Simulation summary

In dangling bond (backed by two As and two O) with added H near the interface of Al2O3 on In-terminated InAs(001), InAs side, 1.0 Å from interface 1, i.e. the upper (001) face of InAs with cation termination meeting Al2O3 by HISS (remark: one site in one model; shallow levels aren't counted; a lower structure may be missing; a form with H as a separate proton is probably lower) => stable charge across the gap of InAs 0.00 e